Computed values

HISS gives a C vacancy near the interface of SiO2 on the polar faces of 4H-SiC (model 3) (3.8 Å into the 4H-SiC from interface 1, the Si face, (0001), of 4H-SiC against SiO2, at a site bonded to 4 Si) (remark: one site in one model; the same calculation in HSE06 missed its lab check) a +2/+1 trap level above the valence band edge of 4H-SiC of 1.61 eV, a +1/0 trap level above the valence band edge of 4H-SiC of 1.78 eV, a 0/-1 trap level above the valence band edge of 4H-SiC of 3.11 eV and a -1/-2 trap level above the valence band edge of 4H-SiC of 3.15 eV.